Simulation summary

Task: estimate the transition-state theory on HSE06-D3(BJ)//r2SCAN+rVV10 result for the reaction Ru(tmm)(CO)3 → Ru(tmm)(CO)2* + CO (Ru(tmm)(CO)3 = tricarbonyl(trimethylenemethane)ruthenium) at a full inhibitor layer of hexafluoroacetylacetone (enol) (bound by Hhfac + NH2* → C5HO2F6* + NH3; 1.7 per nm²) on amorphous Si3N4 with 4.3×10¹⁴ cm⁻² NH2 and 4.3×10¹⁴ cm⁻² NH (A = 1.16 nm², P = 10 Pa) (remark: not checked against measurements; an unconfirmed saddle; its edge-sharing tetrahedra may be unusually reactive; one patch of a glass that a learned potential made; the slab has a lower form; with estimated vibrations).
Answer: lg(k/s⁻¹) for the reaction starting from the adsorbed state, 250 °C -10.9

Task: estimate the transition-state theory on ωB97M-V//r2SCAN+rVV10 result for the reaction O-H* + HfCp2Cl2 → O-Hf(C5H5)2Cl* + HCl (HfCp2Cl2 = dichlorobis(cyclopentadienyl)hafnium) at a full inhibitor layer of (dimethylamino)trimethylsilane (bound by SiMe3(NMe2) + H* → SiC3H9* + C2H7N; 2.8 per nm²) on amorphous SiO2 with 4.1 OH per nm² (1.45 nm² cell, gas at 10 Pa) (remark: not checked against measurements; a higher saddle may lie on the way; one patch of a glass that a learned potential made; the slab has a lower form; with estimated vibrations).
Answer: lg(k/s⁻¹) for the reaction starting from the adsorbed state, 250 °C -17.4